Calculated properties

Formula, Space group, Case, Method, Remark, Result
perovskite strontium tantalum oxynitride, -, -, r2SCAN+SOC, "The undoped crystal's own electrons and holes change the coefficient by 10 μV/K or more up to 10¹⁸ per cm³ at 900 K, and the second set's often at heavier doping and lower temperature too. Those values hang on the gap, and on giving electrons and holes the same relaxation time. r2SCAN usually makes a gap too narrow. HSE06 gives these bands a gap of 1.94 eV", ratio of a-axis electrical conductivity to relaxation time at 600 K without doping 8e-05 ×10¹⁸ per Ω m s; ratio of a-axis electrical conductivity to relaxation time at 900 K without doping 0.0064 ×10¹⁸ per Ω m s; relaxation-time-normalized electrical conductivity of the undoped crystal parallel to the c axis at 600 K 0.00029 ×10¹⁸ per Ω m s; relaxation-time-normalized electrical conductivity of the undoped crystal parallel to the c axis at 900 K 0.026 ×10¹⁸ per Ω m s
TaSrAsO₆, P312, n-type conduction, r2SCAN+SOC, -, thermopower at 900 K for a doping level of 1e+18 cm⁻³ -610 μV/K; thermopower at 900 K for a doping level of 1e+19 cm⁻³ -413 μV/K; thermopower at 900 K for a doping level of 1e+20 cm⁻³ -223 μV/K; thermopower at 900 K for a doping level of 1e+21 cm⁻³ -77 μV/K
MoN2, P63/mmc, electrons, r2SCAN+SOC, "The undoped crystal's own electrons and holes change the coefficient by 10 μV/K or more up to 10¹⁸ per cm³ at 900 K, and the second set's often at heavier doping and lower temperature too. Those values hang on the gap, and on giving electrons and holes the same relaxation time. r2SCAN usually makes a gap too narrow. HSE06 gives these bands a gap of 1.50 eV", thermopower at 900 K for a doping level of 1e+18 cm⁻³ -680 μV/K; thermopower at 900 K for a doping level of 1e+19 cm⁻³ -629 μV/K; thermopower at 900 K for a doping level of 1e+20 cm⁻³ -433 μV/K; thermopower at 900 K for a doping level of 1e+21 cm⁻³ -240 μV/K
CaAl2Sb2O7, R32, electrons, HSE06+SOC, -, thermopower at 900 K for a doping level of 1e+18 cm⁻³ -702 μV/K; thermopower at 900 K for a doping level of 1e+19 cm⁻³ -504 μV/K; thermopower at 900 K for a doping level of 1e+20 cm⁻³ -306 μV/K; thermopower at 900 K for a doping level of 1e+21 cm⁻³ -113 μV/K
Bi₂YO₄Cl, P4/mmm, at 600 K, r²SCAN, -, phonon frequency below which 50% of the heat is carried for a grain size of 100 nm 73 1/cm; phonon frequency below which 90% of the heat is carried for a grain size of 100 nm 340 1/cm
Mo₃Ba₆O₁₄, P3, -, r2SCAN+U, has imaginary modes, largest imaginary phonon frequency -64 1/cm; maximum phonon frequency 907 1/cm
C₆H₄Cu₂N₂S₂, Ama2, -, r²SCAN, -, powder d_eff 9.42 pm/V; largest second-harmonic generation d coefficient for all-parallel polarisations 16.2 pm/V; Miller's delta 0.236 pm/V
C₃H₅LiO₂ (lithium propionate), P2₁/c, n-type conduction, r2SCAN+SOC, -, maximum PF/τ at 300 K 5.6 ×10¹⁰ W/(m K² s); maximum PF/τ at 600 K 8.6 ×10¹⁰ W/(m K² s); maximum PF/τ at 900 K 11 ×10¹⁰ W/(m K² s)